1. B6As3S (space group P-3m1): r²SCAN+rVV10 bulk modulus B0 49 GPa
2. BaAgAs (space group P63/mmc): r²SCAN ρ 6.36 g/cm3, energy relative to competing phases -79 meV per atom, cohesive energy per atom 3.54 eV/atom
3. lutetium(III) bromide (space group R-3): HSE theoretical minimum direct band gap 5.56 eV
4. La2CCl2 (space group P-3m1): r²SCAN+rVV10 E_f -1.68 eV/atom
5. CsAuBiAs (space group C2221): r²SCAN+rVV10 theoretical E_gap 0.32 eV
6. CeCuSi2 (space group Cmcm): HSE theoretical E_gap 0.00 eV
7. AgInAl4Se8 (space group C2): HSEsol E_f -0.86 eV/atom
8. GaAlO3 (space group R32): AFQMC on the volume (against r²SCAN) relative change in cell volume on going from DFT to auxiliary-field QMC 0.6 %
9. RbAuF6 (space group R-3): r²SCAN+rVV10 G 12 GPa, tensile modulus 30 GPa
10. La4Mn3O12 (space group I4/m): GGA-PBEsol E_f -2.67 eV/atom
11. Sr(OH)F·2H2O (space group Pmc21): r²SCAN+rVV10 total magnetic moment per atom 0.00 μ_B/atom
12. EuGa2Al2 (space group I4/mmm): r²SCAN ρ 5.75 g/cm3, cohesive energy per atom 3.50 eV/atom, D(EF) 0.29 per eV per atom